P at the Σ5 (310)[001] symmetric tilt grain boundary in bcc W (interstitial, 1.26 solute atoms per nm²) was studied in r2SCAN + Landauer transport (remark: this method missed its lab check on pure metals' clean boundaries; may not be converged), where its impurity-induced excess boundary resistance (resistance × area) equals 0.050 fΩ m², its area-specific resistance equals 1.18 fΩ m², its ⟨R⟩, average electron reflection probability equals 50.7 % and its area-normalised Landauer conductance, G/A equals 0.4292 ×10¹⁵ S/m².
An As atom (in a molecule with no bond to the surface; bonded to 3 C) of intact adsorbed AsEt3 on (101) face of alpha-cristobalite SiO2 carrying 4.9 hydroxyls per square nanometre as single silanols (adsorbed at a surface density of 0.61 × 10¹⁴ per cm²) was studied in PBEsol ΔSCF on r2SCAN+rVV10 geometries (remark: its lab check passed, but had no case like this; its calibration, in a metal, may not carry over), where its E_B(As 3d5/2) (adsorbate-free surface E_vac = 0, calibrated to one experimental line) equals 47.27 eV.